DFT results

- ordered UGa1.5Al0.5 (space group P6_3/mmc, no. 194): DFT (r2SCAN) net moment 0.00 μB per atom
- delafossite TmAgO2: hybrid DFT (HSE06) volume 15.8 Å³ per atom
- EuCu3O4 (space group Pm-3n, no. 223): r2SCAN+U energy of formation -1.49 eV per atom
- ordered Mg0.2Cd0.8Se (space group I-4, no. 82): r2SCAN+rVV10 volume 27.9 Å³ per atom